DFT results

compound  symmetry  system  theory  remark  result
hexagonal close-packed Ru  -  manganese on a lattice site (MnRu)  RPBE  the same calculation in PBEsol missed its lab check  relaxation volume -1.5 Å³; slope of the formation energy with tensile biaxial strain in the (001) plane 45 meV/%; slope of the formation energy with tensile strain under uniaxial stress along [100] 17 meV/%
4H-SiC  P63mc  B on Si's site next to a vacancy of C, in its lowest form at each charge  HSE06  not checked against measurements  relaxation volume (charge 0) -6.6 Å³; slope of the formation energy with tensile biaxial strain in the (001) plane (charge 0) 237 meV/%; slope of the formation energy with tensile strain under uniaxial stress along [100] (charge 0, minimum over orientations) 34 meV/%; slope of the formation energy with tensile strain under uniaxial stress along [100] (charge 0, maximum over orientations) 214 meV/%
C16 CuAl$_2$  -  indium atom occupying a copper lattice site (InCu)  PBEsol  not checked against measurements  relaxation volume 17.4 Å³; slope of the formation energy with tensile biaxial strain in the (001) plane -119 meV/%; slope of the formation energy with tensile strain under uniaxial stress along [100] -39 meV/%
Al  Fm-3m  W on Al's site  r2SCAN  -  relaxation volume (216-site supercell) -2.9 Å³; distance from the defect atom to the nearest Al atom 2.77 Å
CsCl-type RuAl  -  magnesium atom occupying an aluminum lattice site (MgAl)  r2SCAN  not checked against measurements  relaxation volume 2.9 Å³; slope of the formation energy with tensile biaxial strain in the (001) plane -43 meV/%; slope of the formation energy with tensile strain under uniaxial stress along [100] -15 meV/%
theta-Al$_2$O$_3$  C2/m  nitrogen–vacancy defect pair (NO–VO), lowest-energy structure on the migration pathway  PBEsol  a rival form or path lies close; not checked against measurements  relaxation volume (charge +1, Fermi level at the valence band top) 3.1 Å³; relaxation volume (charge +1, Fermi level at the conduction band bottom) 10.3 Å³
HfO$_2$  Pca2$_1$  titanium–oxygen defect pair ($\mathrm{Ti_{Hf}}$–$\mathrm{O_{i}}$), ground-state configuration in each charge state  HSE06  not checked against measurements  relaxation volume (charge 0) 4.1 Å³; slope of the formation energy with tensile biaxial strain in the (001) plane (charge 0) -16 meV/%; slope of the formation energy with tensile strain under uniaxial stress along [100] (charge 0) -39 meV/%
MnP-type NiSi  -  zinc–vacancy defect pair (ZnNi–VNi), lowest-energy structure on the migration pathway  RPBE  a rival form or path lies close; not checked against measurements  relaxation volume 0.7 Å³
rock-salt MgO  -  boron–vacancy defect pair (BMg–VMg), ground-state configuration in each charge state  r2SCAN  not checked against measurements  relaxation volume (charge -1, Fermi level at the valence band top) 1.4 Å³; relaxation volume (charge -1, Fermi level at the conduction band bottom) -8.4 Å³; slope of the formation energy with tensile biaxial strain in the (001) plane (charge -1, Fermi level at the valence band top, minimum over orientations) -43 meV/%; slope of the formation energy with tensile biaxial strain in the (001) plane (charge -1, Fermi level at the valence band top, maximum over orientations) 25 meV/%; slope of the formation energy with tensile strain under uniaxial stress along [110] (charge -1, Fermi level at the valence band top, minimum over orientations) -48 meV/%; slope of the formation energy with tensile strain under uniaxial stress along [110] (charge -1, Fermi level at the valence band top, maximum over orientations) 47 meV/%
cubic GaAs  -  arsenic–vacancy defect pair (AsGa–VGa), ground-state configuration in each charge state  HSE06  -  relaxation volume (charge -1, Fermi level at the valence band top) -14.9 Å³; relaxation volume (charge -1, Fermi level at the conduction band bottom) -33.6 Å³; slope of the formation energy with tensile biaxial strain in the (001) plane (charge -1, Fermi level at the valence band top, minimum over orientations) 76 meV/%; slope of the formation energy with tensile biaxial strain in the (001) plane (charge -1, Fermi level at the valence band top, maximum over orientations) 77 meV/%; slope of the formation energy with tensile strain under uniaxial stress along [110] (charge -1, Fermi level at the valence band top, minimum over orientations) 31 meV/%; slope of the formation energy with tensile strain under uniaxial stress along [110] (charge -1, Fermi level at the valence band top, maximum over orientations) 45 meV/%
Ni$_3$Si  Pm$\bar{3}$m  oxygen in an interstitial position ($\mathrm{O_{i}}$)  r2SCAN  -  relaxation volume (216-site supercell) 12.4 Å³; distance from the defect atom to the nearest Si atom 1.65 Å; Bader charge of the O defect atom -1.36 e
wurtzite GaN  -  antimony atom occupying a nitrogen lattice site (SbN), ground-state configuration in each charge state  DD-r2SCAN  not checked against measurements  relaxation volume (charge 0) 24.0 Å³; slope of the formation energy with tensile biaxial strain in the (001) plane (charge 0) -462 meV/%; slope of the formation energy with tensile strain under uniaxial stress along [100] (charge 0) -156 meV/%
cubic CaF$_2$  -  fluorine vacancy (VF), ground-state configuration in each charge state  r2SCAN  not checked against measurements  relaxation volume (charge -1, Fermi level at the valence band top) 8.7 Å³; relaxation volume (charge -1, Fermi level at the conduction band bottom) -2.1 Å³; slope of the formation energy with tensile biaxial strain in the (001) plane (charge -1, Fermi level at the valence band top) -70 meV/%; slope of the formation energy with tensile strain under uniaxial stress along [110] (charge -1, Fermi level at the valence band top) -18 meV/%
monoclinic ZrO$_2$  P2$_1$/c  carbon–vacancy defect pair (CO–VO), ground-state configuration in each charge state  r2SCAN  not checked against measurements  relaxation volume (charge 0) 6.0 Å³; slope of the formation energy with tensile biaxial strain in the (001) plane (charge 0) -44 meV/%; slope of the formation energy with tensile strain under uniaxial stress along [100] (charge 0) -44 meV/%
cubic InP  F$\bar{4}$3m  lithium in an interstitial position ($\mathrm{Li_{i}}$), lowest-energy structure on the migration pathway  PBEsol  the same calculation in r2SCAN missed its lab check  relaxation volume (charge +1, Fermi level at the valence band top) 8.5 Å³; relaxation volume (charge +1, Fermi level at the conduction band bottom) 21.4 Å³
InGaZnO$_4$  P2/m  gold atom occupying a gallium lattice site (AuGa), no cation disorder, lowest-energy defect geometry at each charge  DD-r2SCAN  not checked against measurements  relaxation volume (charge 0) 8.2 Å³; slope of the formation energy with tensile biaxial strain in the (001) plane (charge 0) -159 meV/%; slope of the formation energy with tensile strain under uniaxial stress along [100] (charge 0) 8 meV/%
Pt  Fm$\bar{3}$m  nitrogen in an interstitial position ($\mathrm{N_{i}}$), lowest-energy structure on the migration pathway  RPBE  the same calculation in PBEsol missed its lab check  relaxation volume 11.7 Å³
β-Ga2O3  C2/m  Cu on Ga's site, in its lowest form at each charge  r2SCAN  not checked against measurements  relaxation volume (charge -1, Fermi level at the valence band top) 2.9 Å³; relaxation volume (charge -1, Fermi level at the conduction band bottom) -4.3 Å³
tetragonal GeO$_2$  -  hydrogen in an interstitial position ($\mathrm{H_{i}}$), ground-state configuration in each charge state  HSE06  not checked against measurements  relaxation volume (charge +1, Fermi level at the valence band top) 3.1 Å³; relaxation volume (charge +1, Fermi level at the conduction band bottom) 11.6 Å³; slope of the formation energy with tensile biaxial strain in the (001) plane (charge +1, Fermi level at the valence band top) -72 meV/%; slope of the formation energy with tensile strain under uniaxial stress along [100] (charge +1, Fermi level at the valence band top, minimum over orientations) -59 meV/%; slope of the formation energy with tensile strain under uniaxial stress along [100] (charge +1, Fermi level at the valence band top, maximum over orientations) 19 meV/%
body-centered cubic Mo  -  silicon on a lattice site (SiMo)  PBEsol  this method missed its lab check  relaxation volume -3.3 Å³; slope of the formation energy with tensile biaxial strain in the (110) plane 64 meV/%; slope of the formation energy with tensile strain under uniaxial stress along [100] 28 meV/%
wurtzite ZnO  P6$_3$mc  nitrogen–vacancy defect pair (NO–VZn), ground-state configuration in each charge state  HSE06  not checked against measurements  relaxation volume (charge -2, Fermi level at the valence band top) 3.6 Å³; relaxation volume (charge -2, Fermi level at the conduction band bottom) -1.6 Å³; slope of the formation energy with tensile biaxial strain in the (001) plane (charge -2, Fermi level at the valence band top) -19 meV/%; slope of the formation energy with tensile strain under uniaxial stress along [100] (charge -2, Fermi level at the valence band top, minimum over orientations) -19 meV/%; slope of the formation energy with tensile strain under uniaxial stress along [100] (charge -2, Fermi level at the valence band top, maximum over orientations) 1 meV/%
diamond cubic Si  -  tin–carbon defect pair ($\mathrm{Sn_{Si}}$–$\mathrm{C_{i}}$), ground-state configuration in each charge state  r2SCAN  -  relaxation volume (charge -1, Fermi level at the valence band top) 18.1 Å³; relaxation volume (charge -1, Fermi level at the conduction band bottom) 20.9 Å³; slope of the formation energy with tensile biaxial strain in the (001) plane (charge -1, Fermi level at the valence band top, minimum over orientations) -235 meV/%; slope of the formation energy with tensile biaxial strain in the (001) plane (charge -1, Fermi level at the valence band top, maximum over orientations) 54 meV/%; slope of the formation energy with tensile strain under uniaxial stress along [110] (charge -1, Fermi level at the valence band top, minimum over orientations) -123 meV/%; slope of the formation energy with tensile strain under uniaxial stress along [110] (charge -1, Fermi level at the valence band top, maximum over orientations) 68 meV/%
TiAl  P4/mmm  $\mathrm{P_{i}}$ migration, highest saddle point for 3D diffusion, P coordinated by 3 Al and 3 Ti, host Al displaced from lattice sites  r2SCAN  run without spin, though r2SCAN would give the crystal moments; rough, from a coarse k-mesh  relaxation volume 22.0 Å³
low quartz (SiO$_2$)  -  palladium atom occupying a silicon lattice site (PdSi), ground-state configuration in each charge state  HSE06  not checked against measurements  relaxation volume (charge -1, Fermi level at the valence band top) 22.2 Å³; relaxation volume (charge -1, Fermi level at the conduction band bottom) 5.4 Å³